Al2CS in R-3m by DFT (PBEsol) → average volume per atom 12 A^3/atom
cobalt nickel silicide (CoNiSi2) in P21, uniaxial strain ∥ [001]: +2% by DFT (PBE) → average volume per atom 11 A^3/atom
indium gold antimonide (InAuSb2) in P3m1 by DFT (PBE) → average volume per atom 33 A^3/atom
SnSi7C8 in R3m, +1% biaxial strain parallel to (0001) by DFT (PBE) → average volume per atom 11 A^3/atom
sodium manganese tantalum oxide (NaMnTaO4) in P4122 by PBE+U → average volume per atom 13 A^3/atom
CoSi in Fm-3m by DFT (PBE) → average volume per atom 13 A^3/atom
PbSi5Ge6 in P3m1 by r2SCAN meta-GGA → average volume per atom 23 A^3/atom
Ta-Ni-Al compound TaNiAl2 in I-4m2 by DFT (PBEsol) → average volume per atom 14 A^3/atom
WMoS2Te2 in P-6m2, at a pressure of 6 GPa by DFT-LDA → average volume per atom 19 A^3/atom
sodium lithium vanadium fluoride (NaLi3V2F12) in P1 by PBE+U → average volume per atom 12 A^3/atom
PdNi7Ge4Si4 in Pm, +0.75% biaxial strain parallel to (001) by r2SCAN meta-GGA → average volume per atom 13 A^3/atom
Ga4P2AsSb in Pm by DFT (PBE) → average volume per atom 24 A^3/atom